Within SevenNet-l3i5 (machine-learned potential), As1 Ga2 In5 P6 (R3m) is found to have a K0 of 60 GPa.
Within r2SCAN, Al4 As5 Ga2 P1 (P3m1) is found to have a K0 of 77 GPa.
Within HSE06, Cu1 Pd1 Sn4 (P4/mmm) (on the lattice of PdAgSn4) is found to have a K0 of 53 GPa.
Mo1 Pt1 Ti2 (P4/mmm) was studied in r2SCAN, where its K0 equals 196 GPa.
Within PET-OMAD-S (machine-learned potential), Ag1 Al6 Ba1 (P4/mmm) is found to have a K0 of 60 GPa.
Within r2SCAN, Ag1 Ga1 Mg2 S3 Se1 (Cm) is found to have a K0 of 61 GPa.
Within MACE-MPA-0 (machine-learned potential), Ba1 O3 Tl1 (Pm-3m) is found to have a K0 of 76 GPa.
Ba1 Cu2 Ir1 (R-3m) was studied in PBEsol, where its K0 equals 81 GPa.
In experiments on AgGaSe2 (chalcopyrite, I-42d), the bulk modulus is 54.8 GPa. AGSe (P42/m) was studied in PBEsol, where its K0 equals 8 GPa.
Within PBEsol, As1 Sc1 Ti2 (Cmcm) is found to have a K0 of 114 GPa.
Br2 Cl1 Cs3 (P-3m1) was studied in r2SCAN, where its K0 equals 13 GPa.
Within PBEsol, Co2 Fe1 Ga1 (P4/mmm) is found to have a K0 of 210 GPa.
Within HSEsol, C1 Mn2 Si2 Ta2 (I4/mmm) (remark: doubtful) is found to have a K0 of 228 GPa.
Within PET-MAD-S 1.6 (machine-learned potential), Sc2 Sn3 Ti3 Zr1 (Amm2) (remark: doubtful: it relaxed to a cell whose proportions differ from the given one's by over 8%) is found to have a K0 of 90 GPa.
Within PBEsol, TiAl3-type Pd3In (I4/mmm) is found to have a K0 of 173 GPa.
Hf2 S1 Se3 (Fmm2) was studied in rVV10, where its K0 equals 83 GPa.